optB88-vdW gives the (10-10) surface of 3R-AgCrO2 (4.4 Å thick layer) (remark: not the ground state) an E_vac − EF of 4.57 eV.